1. In₄Ga₂Sb₅As in P3m1: HSE06 computed band gap 0.00 eV